Simulation summary

## (01-12)-oriented AgCdMgSe4Tl surface (P3m1, No. 156)
DFT (r2SCAN) results
remark: perhaps lowered by a distortion
surface energy per unit area: 0.16 J/m2

## (001)-oriented AlCuY2 surface (Amm2, No. 38)
DFT (r2SCAN) results
surface energy per unit area: 0.90 J/m2

## (10-2)-oriented Al4GaN5 surface (P21, No. 4)
r2SCAN+rVV10 results
surface energy per unit area: 2.58 J/m2

## Ca3InO (Pm-3m), (211) surface
DFT (r2SCAN) results
surface energy per unit area: 0.88 J/m2

## (102)-oriented chalcopyrite zinc tin diphosphide surface
r2SCAN+rVV10 results
surface energy per unit area: 1.01 J/m2

## CuInTe2 (P212121), (021) surface
r2SCAN+rVV10 results
remark: may be polar
surface energy per unit area: 0.45 J/m2

## (0001)-oriented Al2GeSe4 surface (P-3m1, No. 164)
r2SCAN+D4 results
surface energy per unit area: 0.10 J/m2

## (10-11)-oriented HgK3Pd8 surface (P3m1, No. 156)
DFT (r2SCAN) results
surface energy per unit area: 0.79 J/m2

## (401)-oriented RhSe7Y8 surface (Cmmm, No. 65)
DFT (r2SCAN) results
surface energy per unit area: 0.66 J/m2

## (101)-oriented ErRh3Si2 surface (Imma, No. 74)
DFT (r2SCAN) results
surface energy per unit area: 1.92 J/m2

## Ac3AgS2 (Cmcm), (010) surface
r2SCAN+rVV10 results
surface energy per unit area: 0.75 J/m2

## Ta4Rh9Pt7 (Pm), (10-1) surface
DFT (r2SCAN) results
surface energy per unit area: 2.35 J/m2

## (01-18)-oriented GaInN2 surface (R3m, No. 160)
DFT (r2SCAN) results
surface energy per unit area: 1.59 J/m2

## (110)-oriented bismuth sesquioxide surface (I213, No. 199)
DFT (r2SCAN) results
surface energy per unit area: 0.18 J/m2

## (11-20)-oriented Al31As31CuI surface (R3m, No. 160)
DFT (r2SCAN) results
surface energy per unit area: 0.79 J/m2

## (011)-oriented IrScZn surface (Cmcm, No. 63)
DFT (r2SCAN) results
surface energy per unit area: 1.50 J/m2

## (103)-oriented In3Ni surface (I4/mmm, No. 139), ISPIN = 1
RPBE results
surface energy per unit area: 0.47 J/m2

## (110)-oriented Al5As3S3 surface (Pna21, No. 33)
r2SCAN+rVV10 results
surface energy per unit area: 0.82 J/m2

## (105)-oriented As3InMgSn surface (Imm2, No. 44)
r2SCAN+rVV10 results
remark: may be polar
surface energy per unit area: 0.81 J/m2

## VCo2B4 (Immm), (010) surface, no spin
DFT (r2SCAN) results
surface energy per unit area: 2.80 J/m2

## (01-15)-oriented Al2InO6Sc surface (R3, No. 146)
DFT (r2SCAN) results
surface energy per unit area: 1.76 J/m2

## (10-1)-oriented C5Sc3Ti3 surface (Cm, No. 8)
DFT (PBEsol) results
surface energy per unit area: 1.66 J/m2

## (110)-oriented Ir7Mg4Si6 surface (Im-3m, No. 229)
DFT (r2SCAN) results
surface energy per unit area: 1.74 J/m2

## (001)-oriented Br2Cl4K2PbSn surface (P21/c, No. 14)
r2SCAN+rVV10 results
surface energy per unit area: 0.22 J/m2